First-principles data

NbPd7 in I4/mmm, no. 139, (100) surface plane, 5.9 Å thin film by vdW-DF3-opt1 (remark: doubtful: it includes the strain energy of another functional's geometry) -> surface energy per unit area 2.19 J/m²
UW3N8 in Pm-3m, no. 221 by r²SCAN (remark: doubtful) -> formation energy from the elements -0.13 eV per atom
Pb5CdS6 in C2/m, no. 12, (100) surface plane, 10.1 Å thin film by SCAN -> electron affinity (EA) 4.38 eV
ordered Cu2Zn0.5Cd0.5SiS2Se2 in P1, no. 1 by SCAN+rVV10 -> theoretical VBM–CBM gap 1.05 eV
NaLuRuH6 in F-43m, neutral Lu vacancy, 36-atom cell, from the pure elements by BLYP (remark: doubtful: it includes the strain energy of another functional's geometry) -> formation energy 7.91 eV
Sc4Sb3Te in Cmmm, no. 65, neutral antimony-site vacancy (site 1 of 2), 32-atom supercell, referenced to the pure elements by WC (remark: doubtful: it includes the strain energy of another functional's geometry) -> formation energy 3.48 eV
Ag3Cu7 in P4/mmm by r2SCAN+rVV10 -> electronic density of states near the Fermi level (within about 0.2 eV) 0.305 states/eV per atom
ordered NbS0.5Se0.5Te in P3m1, no. 156 by r2SCAN-L (remark: doubtful: the cell's symmetry or starting geometry may have kept it from a lower structure) -> electronic density of states near the Fermi level (within about 0.4 eV) 0.707 states/eV per atom
hcp cobalt metal in P6_3/mmc, no. 194, substitutional germanium atom, 1 of 36 replaced by r2SCAN+rVV10 (remark: doubtful) -> net magnetic moment of the simulation cell (spin only) 60.02 μB
eta-trimanganese dinitride, (101) surface plane, 8.2 Å thin film by HSE (remark: not the ground state) -> largest atomic spin magnetic moment 4.042 μB
Zr2NbSi2 in P4/mbm, no. 127, neutral zirconium-site vacancy, 30-atom supercell, referenced to the pure elements by HSE (remark: doubtful: it includes the strain energy of another functional's geometry) -> formation energy 5.26 eV
zinc-blende carborundum, gold dopant on a silicon site, 1 of 27 replaced by GGA-PBEsol -> theoretical gap between the highest occupied and lowest unoccupied levels 0.000 eV
Ni3AgSn3 in Cm, no. 8, (010) surface plane, 8.2 Å thin film by r2SCAN+rVV10 -> electronic density of states near the Fermi level (within about 0.2 eV) 0.603 states/eV per atom
LuAgSn in P6_3mc, no. 186, (10-10) surface plane, 8.0 Å thin film by r2SCAN+SOC (remark: doubtful: it includes the strain energy of another functional's geometry) -> surface energy per unit area 1.34 J/m²
Sc3SeS2 in Immm by r²SCAN -> electronic density of states near the Fermi level (within about 0.4 eV) 0.546 states/eV per atom
purple plague (gold dialuminide) in Fm-3m, no. 225, gallium dopant on a gold site, 7.69% Ga substitution by vdW-DF3-opt2 -> electronic density of states near the Fermi level (within about 0.4 eV) 0.266 states/eV per atom
Co4Ni3 in P6_3/m, no. 176, (0001) surface plane, 7.9 Å thin film by HSEsol -> electronic density of states near the Fermi level (within about 0.2 eV) 0.261 states/eV per atom, spin polarization near E_F 2.03 %, largest atomic spin magnetic moment 2.147 μB
Hf5In2 in C2/m, no. 12 by MACE-MPA-0 (machine-learned potential) -> lowest zone-centre optic mode frequency (negative when imaginary) 52.21 cm-1
NiTa2O6 in P42/mnm, (100) surface, 4.7 Å film by HSE12s -> total magnetic moment per atom 0.22 μ_B/atom
ordered Mg0.75Zn0.25O in Imm2, no. 44, neutral magnesium on the zinc site, 32 atoms/cell by GGA-PBEsol -> theoretical largest E_g near the Fermi energy 2.571 eV, theoretical gap between the highest occupied and lowest unoccupied levels 2.571 eV
YBO2Se in Cmc2_1, no. 36 by GGA-PBEsol -> elastic Debye temperature θ_D 278.0 K
YScMn2CSi2 in Cm, no. 8, (010) surface plane, 7.4 Å thin film by r²SCAN -> mean NN distance 2.143 angstrom, vertical distance between the film's topmost and bottommost nuclei 5.771 angstrom, smallest interatomic separation 1.823 angstrom
Mn4AlSnC2 in P-6m2, no. 187, (11-20) surface plane, 4.4 Å thin film by HSE (remark: not the ground state) -> total magnetic moment per atom 1.50 μ_B/atom
CrPdAs in P-62m by GGA-PBEsol -> volume per atom 14.7 Å³/atom
RhPd3 in Pm-3m, neutral Rh-on-Pd antisite, 32-atom cell, Rh-rich by r2SCAN+SOC -> formation energy 0.21 eV
Y4AlZn5 in Amm2 by r²SCAN -> volume per atom 21.6 Å³/atom
HfZrCSb in P-3m1, no. 164 by MACE-MPA-0 (machine-learned potential) -> formation energy from the elements -0.82 eV per atom
rhombohedral lanthanum aluminum oxide in R-3c, no. 167, tantalum dopant on an aluminum site, 1 of 8 replaced by r2SCAN+rVV10 -> net magnetic moment of the simulation cell (spin only) 2 μB
Ga5AlN5As in P3m1, no. 156, cadmium dopant on a gallium site (site 1 of 5), 1 of 20 replaced by r2SCAN+D3(BJ)-ATM -> theoretical gap between the highest occupied and lowest unoccupied levels 0.000 eV
Zn3Al2Zr3N8 in Cm, neutral Al-on-Zr antisite (site 1 of 2), 32-atom cell, from the pure elements by PET-OMat-S (machine-learned potential) -> formation energy 1.54 eV
CsK2Au3Sb2 in R-3m, no. 166 by GGA-PBEsol -> theoretical largest E_g near the Fermi energy 0.831 eV, theoretical gap between the highest occupied and lowest unoccupied levels 0.831 eV
FeCoHfSi2 in I-4m2, no. 119, manganese dopant on a cobalt site, 1 of 5 replaced by GGA-PBEsol -> unit-cell edge length a 3.744 angstrom, unit cell dimension c 9.409 angstrom, average distance from the dopant site to its 4 nearest neighbors 2.267 angstrom, relative change in mean atomic volume 0.634 %